Tl2PbPu3O12 (space group C2, #5) | r²SCAN | calculated direct gap Eg^dir 1.17 eV | calculated SOC-corrected band gap 0.77 eV